DFT results

gas-phase dissociative electron attachment e⁻ + Me2CO → CH3C(O)CH2 + H⁻, parent molecule: acetone
functional: PBE0-D3(BJ)//ωB97X-D3(BJ)
remark: not checked against measurements
thermodynamic energy threshold E_thr at 0 K: 3.35 eV

Nd/F co-substituted rutile TiO2 (1 Ti-site Nd and 1 O-site F per 8 f.u.), lowest arrangement found, stress-free, space group P1, the ideal rutile cell's axes a ≤ b, single domain at 0 K and fixed strain
functional: r2SCAN+rVV10 with PBEsol's Born charges and ε∞
remark: this method missed its lab check; the rutile cell is partly reconstructed; the cell is polar, so this may be a frozen ferroelectric's response; undoped rutile TiO2 comes out much too soft
min. principal dielectric constant (static): 14.6
intermediate principal component of the diagonalized static dielectric tensor: 48.7
max. principal static k-value: 53.7

clean Si(001)-2×1, strained by +3.0% in its plane, with its top layer of Bi, reaction 2 Bi (top layer) → Bi2(g) + a dimer vacancy (desorption of a group V dimer) at the two atoms of one dimer (bare Bi and bare Bi), 2.51 nm² cell
functional: ωB97M-V//r2SCAN+rVV10
remark: not checked against measurements; for the first to leave a perfect terrace
energy of reaction to the separated products: 5.72 eV

α-quartz SiO2 (P3221), silicon-site phosphorus complexed with silicon-site gallium, charge 0, atom: O with 1 P at 1.49 Å and 1 Ga at 1.90 Å, 1.5 Å from the defect
functional: HSE06 ΔSCF on r2SCAN geometries
remark: such values missed their lab check
O 1s XPS chemical shift relative to the defect-free host: 0.31 eV